Compound  Space group  System  Functional  Result  lab value
fergusonite lanthanum orthoniobate  -  -  DFT (r2SCAN)  density 5.85 g/cm³; energy above competing phases -84 meV/atom; cohesive energy 7.05 eV/atom  density 5.906 g/cm³ (monoclinic, powder, X-ray density, XRD unit cell)
Bi3Te2Se  P-3m1  -  rev-vdW-DF2  density 8.00 g/cm³; energy above competing phases 1 meV/atom; states at Fermi level 0.04 per eV per atom  -
ZnTe  F-43m  no spin  DFT (r2SCAN)  density 5.61 g/cm³; cohesive energy 2.44 eV/atom  ZnTe (F-43m): cohesive energy 109 kcal/mol; ZnTe (sphalerite type, F-43m): density 5.641 g/cm³ (298 K, X-ray diffraction)
Zr2CuSi2  C2/m  -  DFT (r2SCAN)  density 6.14 g/cm³; energy above competing phases 7 meV/atom; cohesive energy 5.73 eV/atom; states at Fermi level 0.43 per eV per atom  -
Ca2Fe7O11  C2/m  -  DFT (r2SCAN)  density 5.13 g/cm³; energy above competing phases 30 meV/atom; cohesive energy 5.32 eV/atom  -
CaLa2CoO6  P21/c  -  r2SCAN+rVV10  density 6.20 g/cm³; cohesive energy 6.16 eV/atom  -
mercury(II) tungstate  C2/c  -  r2SCAN+U  density 9.08 g/cm³; energy above competing phases 6 meV/atom  density 9.212 g/cm³ (monoclinic)
aluminate sodalite Ca4Al6O12Te  -  -  DFT (r2SCAN)  density 2.77 g/cm³; energy above competing phases -5 meV/atom; cohesive energy 6.09 eV/atom  -
TiV2O7  Pa-3  -  r2SCAN+U  density 2.76 g/cm³; energy above competing phases -17 meV/atom  -
delafossite CuGaO2  R-3m  -  r2SCAN+rVV10  density 6.36 g/cm³; energy above competing phases -10 meV/atom; cohesive energy 4.77 eV/atom  density 6.034 g/cm³ (X-ray)
Ni2GaGe  P21/m  -  r2SCAN+rVV10  density 8.27 g/cm³; energy above competing phases 60 meV/atom; cohesive energy 4.52 eV/atom; states at Fermi level 0.32 per eV per atom  -
Li8Fe4O11  P1  -  PBE0  density 3.59 g/cm³; energy above competing phases 30 meV/atom  -
LiOH  P4/nmm  -  r2SCAN+rVV10  density 1.56 g/cm³; energy above competing phases 7 meV/atom; cohesive energy 3.93 eV/atom  density 1.45 g/cm³ (298 K), cohesive energy 1111.1 kJ/mol (298.15 K, atomisation enthalpy at 298 K)
SrLaMgRuO6  Pc  -  DFT (r2SCAN)  density 6.07 g/cm³; energy above competing phases -21 meV/atom; cohesive energy 5.77 eV/atom  -
NiVO4  C2/m  -  r2SCAN+U  density 4.32 g/cm³; energy above competing phases 125 meV/atom; states at Fermi level 0.17 per eV per atom  -
Na2AlBO4  I-4  -  DFT (r2SCAN)  density 2.98 g/cm³; energy above competing phases 49 meV/atom; cohesive energy 5.49 eV/atom  -
RbK2Au3Sb2  R-3m  -  r2SCAN+rVV10  density 6.88 g/cm³; energy above competing phases -13 meV/atom; cohesive energy 2.98 eV/atom  -
Zr5Ru19P12  P-62m  without spin polarization  DFT (r2SCAN)  density 8.91 g/cm³; cohesive energy 6.13 eV/atom; states at Fermi level 0.385 per eV per atom  -
HoAl  Cmcm  -  DFT (r2SCAN)  density 6.65 g/cm³; states at Fermi level 0.588 per eV per atom  HoAl (Pbcm): density 6.892 g/cm³ (X-ray density)
LiFeP  P4/nmm  -  DFT (r2SCAN)  density 3.71 g/cm³; energy above competing phases -38 meV/atom; cohesive energy 3.81 eV/atom; states at Fermi level 0.11 per eV per atom  -
hexagonal BaAl2O4  P63  -  DFT (r2SCAN)  density 4.07 g/cm³; energy above competing phases -23 meV/atom; cohesive energy 6.27 eV/atom  -
MoMn2B4  Immm  -  DFT (r2SCAN)  density 6.92 g/cm³; energy above competing phases 12 meV/atom; cohesive energy 5.71 eV/atom; states at Fermi level 0.32 per eV per atom  -
cadmium pyrovanadate  C2/m  -  DFT (r2SCAN)  density 4.71 g/cm³; energy above competing phases -41 meV/atom; cohesive energy 5.02 eV/atom  -
Li5Ni2CoMn2O10  P1  -  r2SCAN+U  density 4.71 g/cm³; energy above competing phases 18 meV/atom  -